Crystal & Theory & Result & experimental value \\
\hline
lime (CaO) & G0W0+BSE & exciton binding energy (lowest direct state) 0.594 eV; E_opt (first bright exciton) 5.968 eV; refractive index at λ = 589 nm from the Bethe–Salpeter equation 1.885 & refractive index 1.838 (lime, at 589 nm) \\
rhombohedral perovskite KNbO₃ & HSE06+BSE & exciton binding energy (lowest direct state) 0.656 eV; E_opt (first bright exciton) 4.110 eV; onset of the high-absorption region (α ≥ 10/μm) 4.017 eV; spectral reflectance at 589 nm 16.20 %; 589 nm refractive index 2.348 & KNbO3 (Amm2): refractive index 2.3 \\